r2SCAN predicts that Va_{Si} (q = 0) in Cs2ZnSi (Cmcm, no. 63) (32-atom supercell, elemental reference states) has a defect formation enthalpy ΔH_f of 1.80 eV.